Simulation summary

DFT (PBEsol) run on Al12W (space group #204) finished: a = 7.540 Å; vs lab value: a = 7.58 Å (Al12W type)
DFT (r2SCAN) run on Si4Ge3Sn (space group P3m1), neutral Si vacancy (next to 4 Si), 32-atom cell finished: electronic DOS in a window of about ±0.4 eV centered on the Fermi energy = 0.124 states/eV per atom